First-principles data

Q: What does transition-state theory on r2SCAN+rVV10 give for bis(ethylcyclopentadienyl)ruthenium adsorbed on β-Si3N4(0001) with Si-H and NH surface densities of 6.0 and 6.0 nm⁻² (1.50 nm² cell) (remark: not checked against measurements)?
A: The Arrhenius activation energy of molecular desorption at 250 °C is 0.64 eV, the log10 of the prefactor of molecular desorption in s⁻¹ at 250 °C is 17.4, the log10 k_des (k_des in s⁻¹) for desorption of the intact molecule at 150 °C is 9.7, the log10 k_des (k_des in s⁻¹) for desorption of the intact molecule at 250 °C is 11.2, the log10 k_des (k_des in s⁻¹) for desorption of the intact molecule at 350 °C is 12.2 and the log10 k_des (k_des in s⁻¹) for desorption of the intact molecule at 450 °C is 12.9.

Q: What does transition-state theory on optB88-vdW//r2SCAN+rVV10 give for the reaction O-H* + Hf(OiPr)4 → O-Hf(OiPr)3* + iPrOH (Hf(OiPr)4 = tetraisopropoxohafnium) at a full inhibitor layer of bis(dimethylamino)dimethylsilane (bound by SiMe2(NMe2)2 + H* → SiC4H12N* + C2H7N; 1.7 per nm²) on amorphous HfO2 with 6.7 OH per nm² (1.19 nm² cell, gas at 10 Pa) (remark: not checked against measurements; a surface atom is drawn up, over an unknown barrier; one patch of a glass that a learned potential made; with estimated vibrations)?
A: The −k_B d ln k_des/d(1/T) of the gaseous product at 250 °C is 0.71 eV and the log10 of the rate coefficient for desorption of the gaseous product in s⁻¹ at 250 °C is 10.5.

Task: estimate the r2SCAN+rVV10 result for the reaction Mo(cht)(CO)3 → Mo(cht)(CO)2* + CO* (and then CO leaves to the gas; Mo(cht)(CO)3 = tricarbonyl(cycloheptatriene)molybdenum) at a full inhibitor layer of bis(dimethylamino)dimethylsilane (bound by SiMe2(NMe2)2 → SiC4H12N* + C2H6N*; 1.1 per nm²), less one molecule per cell, on TiN(100) (clean surface) (1.78 nm² cell) (remark: a spectator ligand has slipped on or left its metal).
Answer: Bader charge of the reacting Ti atom at the transition state 1.81 e, Bader charge of the reacting N atom at the transition state -1.82 e, Bader charge of the reacting Mo atom at the transition state 1.26 e and Bader charge of the reacting C atom at the transition state 0.68 e

Q: What does transition-state theory on optB88-vdW//r2SCAN+rVV10 give for the reaction Mo(CO)6 → Mo(CO)6* (between the inhibitors) at a full inhibitor layer of (dimethylamino)dimethyl(octyl)silane (bound by SiMe2(nOct)(NMe2) → SiC11H26N* + CH3*; 1.3 per nm²) on bare W(110) slab (1.48 nm² cell, gas at 10 Pa) (remark: not checked against measurements; from a constrained structure, not a true saddle; the inhibitors move aside, over an unknown barrier; the top may be a constrained point on the way into the layer; with estimated vibrations)?
A: The log10 of net reaction events per site per second at 150 °C, disregarding competing reactions is -0.2, the log10 of net reaction events per site per second at 250 °C, disregarding competing reactions is -0.3 and the log10 of net reaction events per site per second at 350 °C, disregarding competing reactions is -0.3.

Task: estimate the transition-state theory on optB88-vdW//r2SCAN+rVV10 result for the reaction Ru(acac)(CO)2* + H2 → RuH(CO)2* + Hacac on amorphous SiO2 with 4.1 OH per nm², carrying the product of O-H* + Ru(acac)2(CO)2 → O-Ru(acac)(CO)2* + Hacac (1.45 nm² cell, gas at 10 Pa) (remark: not checked against measurements; one patch of a glass that a learned potential made; the precursor's own reaction is doubtful; the slab has a lower form).
Answer: log10 of net reaction events per site per second at 150 °C, disregarding competing reactions -3.1, log10 of net reaction events per site per second at 250 °C, disregarding competing reactions -2.1, log10 of net reaction events per site per second at 350 °C, disregarding competing reactions -0.8 and log10 of net reaction events per site per second at 450 °C, disregarding competing reactions -0.1

Task: estimate the r2SCAN+rVV10 result for the reaction C3H7O* → C3H6O + H* at a full inhibitor layer of isopropanol (bound by iPrOH → C3H7O* + ½ H2; 3.4 per nm²) on bare Cu(111) slab (1.48 nm² cell).
Answer: Bader charge of the reacting C atom at the transition state 0.79 e, Bader charge of the reacting O atom at the transition state -1.22 e and Bader charge of the reacting H atom at the transition state -0.26 e

Task: estimate the optB88-vdW//r2SCAN+rVV10 result for the reaction O-H* + MoCl5 → O-MoCl4* + HCl at a full inhibitor layer of aniline (bound by aniline + OH* → C6H6N* + H2O; 3.3 per nm²) on (0001)-oriented hexagonal La2O3 with a hydroxyl-terminated surface carrying 10.0 OH sites per nm² (1.20 nm² cell) (remark: not checked against measurements; a surface atom is drawn up, over an unknown barrier; from a constrained structure, not a true saddle; the adsorbed precursor is ionized, so this holds only at about one per cell; the reference layer relaxed to a lower form; the slab has a lower form; the surface has many forms, and lower ones may exist; the true top may be higher).
Answer: activation barrier from the adsorbed state 1.22 eV

Q: What does r2SCAN+rVV10 give for the reaction [C6H6N]* + InMe3 → Me* + [C6H6N]InMe2 (InMe3 = trimethylindium) at a full inhibitor layer of aniline (bound by aniline + OH* → C6H6N* + H2O; 4.5 per nm²) on amorphous Al2O3 with 7.2×10¹⁴ OH/cm² (1.11 nm² cell) (remark: one patch of a glass that a learned potential made; the slab has a lower form)?
A: The Bader charge of the reacting Al atom at the transition state is 2.59 e, the Bader charge of the reacting N atom at the transition state is -1.49 e, the Bader charge of the reacting In atom at the transition state is 1.40 e and the Bader charge of the reacting C atom at the transition state is -0.62 e.

Q: What does rev-vdW-DF2//r2SCAN+rVV10 give for the reaction Hf(MeCp)2Me2 → C14H19Hf* + H* (by C-H scission; Hf(MeCp)2Me2 = dimethylbis(methylcyclopentadienyl)hafnium) on bare Ru(0001) slab (1.57 nm² cell) (remark: not checked against measurements)?
A: The reaction energy before product desorption, relative to the separated reactants, with the surface annealed is -2.66 eV.

Q: What does transition-state theory on r2SCAN+rVV10 give for the reaction Si3H8 → SiH(SiH3)2* + H* (opening one of the surface's Si-Si bonds) on H/Si(110) (1 H on each first-layer Si) (1.25 nm² cell, gas at 10 Pa) (remark: this method missed its lab check on sticking probabilities; with estimated vibrations)?
A: The log10 A (s⁻¹), reaction from the adsorbed state, 250 °C is 11.9 and the log10[k(250 °C)/s⁻¹] for the adsorbed precursor state reacting is -11.4.

Q: What does optB88-vdW//r2SCAN+rVV10 give for an inhibitor layer of bis(dimethylamino)dimethylsilane (bound by SiMe2(NMe2)2 + H* → SiC4H12N* + C2H7N) on native cobalt oxide, modelled as wurtzite CoO(0001) with 5.7 bridging OH/nm² (1.40 nm² cell) (remark: r2SCAN+rVV10 missed its lab check on layers' densities and losses; this form may be reached only by further steps; this method nearly closes the oxide's gap)?
A: The reaction energy per additional molecule on increasing the coverage from 0 to 0.7 nm⁻² is -1.20 eV.

Q: What does transition-state theory on r2SCAN+rVV10 give for tricarbonyl(trimethylenemethane)ruthenium adsorbed on a full inhibitor layer of butanal (bound by butanal → C4H7O* + ½ H2; 5.4 per nm²) on bare Pt(111) slab (1.67 nm² cell, gas at 10 Pa) (remark: not checked against measurements; the reference layer relaxed to a lower form; with estimated vibrations)?
A: The base-10 logarithm of the equilibrium fractional coverage of the intact adsorbate at 250 °C, without reactions is -10.7.

Q: What does HSE06-D3(BJ)//r2SCAN+rVV10 give for the reaction O-H* + MoO2Cl2 → O-MoO2Cl* + HCl at a full inhibitor layer of ethanol (bound by EtOH + OH* → C2H5O* + H2O; 3.4 per nm²), less one molecule per cell, on model native oxide of Mo: a-MoO3, 4.1 OH nm⁻² (1.46 nm² cell) (remark: not checked against measurements; one patch of a glass that a learned potential made)?
A: The reaction energy before product desorption, relative to the separated reactants is -0.31 eV.

Task: estimate the r2SCAN+rVV10 result for AlCl3 adsorbed on a full inhibitor layer of butanethiol (bound by BuSH → C4H9S* + ½ H2; 5.9 per nm²) on bare Mo(110) slab (1.54 nm² cell) (remark: not checked against measurements).
Answer: molecular E_ads, negative for exothermic adsorption -0.52 eV